Q: What does HSE06 give for a substitutional H on an O site in amorphous indium tin oxide (In/Sn = 9/1) (remark: a learned potential made the glass; not checked against measurements; the RPA puts such levels lower in energy; some of its traps are shallow in r2SCAN, and may ionise in a larger cell; leaves out sites that trap nothing; at some sites another trap is over 1 eV lower)?
A: The standard deviation among sites of the thermodynamic charge transition level (+1/-1) is 0.46 eV and the σ of ε(+1/-1) over sites, after any downhill hop at each charge is 0.51 eV.